Simulation summary

Within r²SCAN+rVV10, Cs4LaCe3S8 (R-3m) is found to have a conduction-band effective mass of 0.72 m_e.
Within r2SCAN, tungsten oxide (WO<sub>3</sub>) (P6<sub>3</sub>/mcm, #193) is found to have a conduction-band effective mass of 0.40 m_e. As measured, WO3 (P21/c) has an electron mass of 0.9 m_e (298 K, approximate value).
Within r²SCAN+U, potassium magnesium nickel fluoride (K<sub>3</sub>Mg<sub>2</sub>NiF<sub>9</sub>) (P-3m1, #164) is found to have a conduction-band effective mass of 27.00 m_e.
Within r²SCAN+rVV10, Ba4TeSe2S (Imma) is found to have a conduction-band effective mass of 0.45 m_e.
YCoH4 (Cmcm) was studied in r2SCAN, where its conduction-band effective mass equals 1.30 m_e.
Within r²SCAN+U+rVV10, Li2WBr6 (R-3) is found to have a conduction-band effective mass of 1.80 m_e.
Within r²SCAN+rVV10, C19H14N4OS (P-1) is found to have a conduction-band effective mass of 6.10 m_e.
Within r²SCAN+rVV10, C<sub>16</sub>H<sub>6</sub>AuCuF<sub>10</sub>N<sub>2</sub> (P1, #1) is found to have a conduction-band effective mass of 1.30 m_e.
Within r2SCAN, V₂FeRuAs₂ (No. 6) is found to have a conduction-band effective mass of 0.56 m_e.
Within r²SCAN+U+rVV10, C<sub>4</sub>H<sub>14</sub>N<sub>2</sub>O<sub>10</sub>S<sub>2</sub>V (P-1, #2) is found to have a conduction-band effective mass of 7.60 m_e.
Within r²SCAN+rVV10, sodium promethium bismuth telluride (Na<sub>3</sub>Pm<sub>2</sub>BiTe<sub>6</sub>) (C2/m, #12) is found to have a conduction-band effective mass of 0.76 m_e.
Within r²SCAN+rVV10, bismuth indium sulfide (BiInS) (Pnma, #62) is found to have a conduction-band effective mass of 0.15 m_e.
cesium silver zinc chloride (CsAgZn<sub>2</sub>Cl<sub>6</sub>) (C2/c, #15) was studied in r²SCAN+rVV10, where its conduction-band effective mass equals 0.41 m_e.
Within r2SCAN, terbium selenide (Tb<sub>2</sub>Se<sub>3</sub>) (Pnma, #62) is found to have a conduction-band effective mass of 0.43 m_e.
post-perovskite MgGeO3 (Cmcm) was studied in r2SCAN, where its conduction-band effective mass equals 0.32 m_e.
Within r²SCAN+rVV10, Rb2BaU2S7 (I4/mmm) is found to have a conduction-band effective mass of 7.00 m_e.
Within r²SCAN+U, ScGaCr2O6 (R3) is found to have a conduction-band effective mass of 2.10 m_e.
Within r²SCAN+rVV10, cesium silver technetium bromide (CsAgTcBr<sub>6</sub>) (P312, #149) is found to have a conduction-band effective mass of 6.60 m_e.
magnesium iron aluminum oxide (MgFeAlO<sub>4</sub>) (Imma, #74) was studied in r²SCAN+U, where its conduction-band effective mass equals 22.00 m_e.
GdSiTe3 (R-3) was studied in r²SCAN+rVV10, where its conduction-band effective mass equals 0.70 m_e.
Within r2SCAN, Be<sub>2</sub>GeO<sub>4</sub> (R-3, #148) is found to have a conduction-band effective mass of 0.52 m_e.
barium iron oxide (Ba<sub>3</sub>Fe<sub>2</sub>O<sub>8</sub>) (C2/m, #12) was studied in r²SCAN+U, where its conduction-band effective mass equals 1.70 m_e.
CrLiO<sub>4</sub>P (P2<sub>1</sub>/m, #11) was studied in r²SCAN+U, where its conduction-band effective mass equals 11.00 m_e.
cesium rubidium neptunium oxide (CsRb<sub>2</sub>Np<sub>3</sub>O<sub>12</sub>) (R-3m, #166) was studied in r2SCAN, where its conduction-band effective mass equals 47.00 m_e.
molybdite (MoO<sub>3</sub>) was studied in r²SCAN+rVV10, where its conduction-band effective mass equals 1.10 m_e.
Within r²SCAN+rVV10, strontium calcium telluride (SrCa<sub>2</sub>Te<sub>3</sub>) (P-3m1, #164) is found to have a conduction-band effective mass of 0.36 m_e.
rubidium thallium iodide (Rb<sub>4</sub>TlI<sub>5</sub>) (Immm, #71) was studied in r²SCAN+rVV10, where its conduction-band effective mass equals 0.52 m_e.
Within r²SCAN+rVV10, C<sub>16</sub>H<sub>11</sub>BrO<sub>2</sub> (P-1, #2) is found to have a conduction-band effective mass of 3.50 m_e.
Within r²SCAN+U, BBr<sub>12</sub>Ce<sub>7</sub> (R-3, #148) is found to have a conduction-band effective mass of 2.40 m_e.
Within r²SCAN+rVV10, Cl<sub>9</sub>SSb (R-3m, #166) is found to have a conduction-band effective mass of 4.10 m_e.
MgP4O11 (P21/c) was studied in r2SCAN, where its conduction-band effective mass equals 0.57 m_e.
Within r²SCAN+rVV10, barium neodymium indium sulfide (Ba<sub>2</sub>NdInS<sub>5</sub>) (Cmc2<sub>1</sub>, #36) is found to have a conduction-band effective mass of 0.34 m_e.